Computed values

crystal & space group & system & method & remark & result & lab value \\
\hline
tetragonal CuSnO2 & P4mm & 2D form, 3 layers thick & DFT (LDA) & doubtful & density of states N(E) averaged over approximately EF ± 0.2 eV 0.476 states/eV per atom & - \\
hexagonal Hg & P6/mmm & - & DFT (PBE) & - & density of states N(E) averaged over approximately EF ± 0.2 eV 0.142 states/eV per atom; ⟨vF⟩ 9.343 10⁵ m/s & - \\
rhombohedral CdAl & R-3m & (10-10) slab, d_slab = 6.0 Å & DFT (PBEsol) & doubtful & density of states N(E) averaged over approximately EF ± 0.2 eV 0.498 states/eV per atom & - \\
W & Im-3m & (110) surface, 8.9 Å film & rev-vdW-DF2 & - & density of states N(E) averaged over approximately EF ± 0.2 eV 0.709 states/eV per atom & - \\
MnP-type WP & Pnma & (001) surface, 12.5 Å film & DFT (PBE) & - & density of states N(E) averaged over approximately EF ± 0.2 eV 0.537 states/eV per atom & - \\
monoclinic Mo2CoS4 & C2/m & (001) slab, d_slab = 5.4 Å & DFT (PBE) & - & density of states N(E) averaged over approximately EF ± 0.2 eV 0.947 states/eV per atom & - \\
monoclinic RuNiGe2 & P21 & (001) slab, d_slab = 4.7 Å & DFT (r2SCAN) & doubtful & density of states N(E) averaged over approximately EF ± 0.2 eV 0.402 states/eV per atom & - \\
tetragonal BaCu2As2 & I4/mmm & (101) slab, d_slab = 3.9 Å & PBE+D3(BJ) & - & density of states N(E) averaged over approximately EF ± 0.2 eV 0.339 states/eV per atom & - \\
rhombohedral WSiC2 & R3m & (11-20) slab, d_slab = 4.6 Å & WC & - & density of states N(E) averaged over approximately EF ± 0.2 eV 0.432 states/eV per atom & - \\
WGeSi & I4mm & (100) surface, 8.1 Å film & DFT (LDA) & - & density of states N(E) averaged over approximately EF ± 0.2 eV 0.542 states/eV per atom & - \\
RuGe2 & - & thin (111)-oriented layer, ≈14-Å-thick layer & LDA (VWN) & - & density of states N(E) averaged over approximately EF ± 0.2 eV 0.638 states/eV per atom & - \\
rock-salt NbC & Fm-3m & (001) surface, 11.2 Å film & DFT (LDA) & - & density of states N(E) averaged over approximately EF ± 0.2 eV 0.379 states/eV per atom & - \\
Ni2ZnCu & Fm-3m & - & DFT (LDA) & doubtful & density of states N(E) averaged over approximately EF ± 0.2 eV 0.265 states/eV per atom & - \\
monoclinic KNiS2 & C2/c & (001) slab, d_slab = 7.6 Å & AM05 & - & density of states N(E) averaged over approximately EF ± 0.2 eV 0.912 states/eV per atom & - \\
B2 CoFe & - & - & DFT (LDA) & - & density of states N(E) averaged over approximately EF ± 0.2 eV 0.864 states/eV per atom; ⟨vF⟩ 3.340 10⁵ m/s; spin polarization around the Fermi energy -61.33 %; largest local spin magnetic moment μ_spin 2.690 Bohr magnetons & ordered moment = 3.05 μB (ordered CsCl type, for Fe, approximate) \\
orthorhombic HfW & Cmmm & (100) slab, d_slab = 6.7 Å & DFT (r2SCAN) & - & density of states N(E) averaged over approximately EF ± 0.2 eV 1.344 states/eV per atom & - \\
γ-TiAl & P4/mmm & (101) surface, 11.5 Å film & DFT (PBEsol) & - & density of states N(E) averaged over approximately EF ± 0.2 eV 1.208 states/eV per atom & - \\
MoSi2-type Au2Al & - & - & DFT (PBE) & - & density of states N(E) averaged over approximately EF ± 0.2 eV 0.236 states/eV per atom; ⟨vF⟩ 11.64 10⁵ m/s & - \\
NaBi & - & (110) film, about 12 Å thick ({100} on the underlying cubic axes) & DFT (PBEsol) & doubtful & density of states N(E) averaged over approximately EF ± 0.2 eV 0.613 states/eV per atom & - \\
tetragonal NiCuAl2 & P4/mmm & (110) slab, d_slab = 6.2 Å & DFT (PBEsol) & - & density of states N(E) averaged over approximately EF ± 0.2 eV 0.429 states/eV per atom & - \\
rock-salt LuSe & Fm-3m & (110) surface, 8.0 Å film & PBE+D3 & - & density of states N(E) averaged over approximately EF ± 0.2 eV 0.554 states/eV per atom & - \\
tetragonal CuAuSn & I4/mmm & - & DFT (LDA) & - & density of states N(E) averaged over approximately EF ± 0.2 eV 0.313 states/eV per atom & - \\
orthorhombic NiB & Cmcm & (001) slab, d_slab = 7.4 Å & DFT (PBEsol) & - & density of states N(E) averaged over approximately EF ± 0.2 eV 0.336 states/eV per atom & - \\
Ta & - & thin (110)-oriented layer, about 9 Å thick, with niobium in place of the outermost tantalum & DFT (PBE) & - & density of states N(E) averaged over approximately EF ± 0.2 eV 1.208 states/eV per atom & - \\
CdI2-type PtSe2 & - & 2D form, 5 layers thick & DFT (r2SCAN) & - & density of states N(E) averaged over approximately EF ± 0.2 eV 0.155 states/eV per atom & - \\
C49 ZrSi2 & - & - & DFT (PBE) & - & density of states N(E) averaged over approximately EF ± 0.2 eV 0.218 states/eV per atom & - \\
monoclinic MgCu2SnSe4 & C2/m & (100) slab, d_slab = 6.3 Å & DFT (PBE) & - & density of states N(E) averaged over approximately EF ± 0.2 eV 0.451 states/eV per atom & - \\
orthorhombic ScTaB2 & Pmn21 & - & DFT (PBE) & - & density of states N(E) averaged over approximately EF ± 0.2 eV 0.511 states/eV per atom & - \\
rhombohedral PbTiTe3 & R3m & 2D form, 2 layers thick & DFT (PBE) & - & density of states N(E) averaged over approximately EF ± 0.2 eV 0.537 states/eV per atom & - \\
R8 Ge & R-3 & (11-20) surface, 17.3 Å film, hydrogen-capped & DFT (PBEsol) & doubtful & density of states N(E) averaged over approximately EF ± 0.2 eV 0.039 states/eV per atom & - \\
tetragonal PdPb2 & I4/mcm & (101) slab, d_slab = 9.1 Å & DFT (LDA) & - & density of states N(E) averaged over approximately EF ± 0.2 eV 0.594 states/eV per atom & - \\
rhombohedral ZrNbCN & R3m & (11-20) slab, d_slab = 4.8 Å & DFT (r2SCAN) & doubtful & density of states N(E) averaged over approximately EF ± 0.2 eV 0.415 states/eV per atom & - \\